First-principles data

TiSn2O6 in P-31m | DD-RSH-CAM | calculated direct band gap: 5.454 eV
Ag2B2S2SeTe in No. 5 | TPSS (remark: doubtful: the cell and its end members may not have kept one structure) | ΔH_mix relative to Ag2B2S3Se (C2) and Ag2B2Te3Se (C2): -7.590 meV/atom
BaHg4In4Sr3 in No. 6 | HSE06 hybrid DFT | volume: 30.0 A^3/atom
BaGa2Se2Te2 in Cccm | GGA-PBEsol | Voigt–Reuss–Hill shear modulus: 15.54 GPa | Hill-averaged Young's modulus: 39.10 GPa | Poisson's ratio (Hill): 0.258 | longitudinal wave speed cL in a polycrystal: 3.025 km s⁻¹ | S-wave velocity of the polycrystalline material: 1.726 km s⁻¹
SnCd5S2Te4 in Cm | PET-OMAD-S (machine-learned potential) | volume: 25.1 A^3/atom
AlO3Sr in No. 221 | DFT-LDA | near-Fermi-level density of states (DOS, window half-width ≈ 0.4 eV): 0.709 states/eV per atom
Mg2AgAlTe4 in I-42m | r2SCAN meta-GGA | orientationally averaged effective hole mass (harmonic average): 0.499 m0
wurtzite BeO in P63mc | DD-r²SCANH | calculated energy band gap: 11.51 eV; vs measured: band gap = 10.6 eV
Co2CuMnN in No. 123 | MACE-MPA-0 (machine-learned potential) | volume: 10.6 A^3/atom
AsBi4Ga3In2 in No. 160 | PET-OMat-S+D3(BJ) (machine-learned potential) | Voigt–Reuss–Hill shear modulus: 17.17 GPa | Hill-averaged Young's modulus: 45.13 GPa | elastic stiffness constant C11: 66.05 GPa | elastic stiffness constant C12: 30.43 GPa | elastic stiffness constant C13: 23.66 GPa | elastic stiffness constant C33: 76.74 GPa
BaCuF4 in No. 127 | r2SCAN meta-GGA | average electron effective mass: 2.87 m0
AlInS6Y2 in No. 146 | r2SCAN meta-GGA | average electron effective mass: 0.79 m0
P4SbY5 in No. 71, [010]–[001] shear strain: +4.5% | SevenNet-0 (machine-learned potential) | energy relative to the unstrained structure: 3.514 meV/atom | τ_shear: 1.019 GPa
As4GeSc2Si3Zr2 in No. 42 | r2SCAN meta-GGA (remark: doubtful: the cell and its end members may not have kept one structure) | ΔH_mix relative to ScZrGe2As2 (P4mm) and ScZrSi2As2 (P4mm): 2.967 meV/atom
platinum(II) sulfate (PtSO4) in No. 82 | B1WC | calculated energy band gap: 3.17 eV
As2Ga4PSb in No. 160 | HISS+SOC | average electron effective mass: 0.10 m0
AsMg2P7 in No. 1, (001) in-plane biaxial strain of -2% | GGA-PBEsol (remark: without LO-TO splitting) | top zone-centre optical mode: 477 cm^-1
As2B3Sb in No. 44, ε_[010] = +1.5%, uniaxial | HSE06 hybrid DFT | calculated direct band gap: 1.956 eV
Rb4SSe in No. 166 | r²SCAN-L | average electron effective mass: 0.35 m0
I5Li2Rb3 in No. 71 | r2SCAN meta-GGA | average electron effective mass: 0.32 m0
CaCu2O4 in I41/a | AM05 | formation energy from the elements: -1.31 eV per atom
Al2As2In3P3 in No. 160 | HSE06 hybrid DFT | unit-cell parameter a: 4.107 angstrom | unit cell dimension c: 50.45 angstrom | mass density: 4.334 g/cm^3 | mean nearest-neighbour distance: 2.484 angstrom | shortest bond length from In to its first coordination sphere: 2.532 angstrom | maximum first-shell In–neighbour separation r_max: 2.626 angstrom
PdTa in No. 123 | SG4 | volume: 15.8 A^3/atom
AgInPdPt in No. 47 | vdW-DF2 (remark: without LO-TO splitting) | top zone-centre optical mode: 149 cm^-1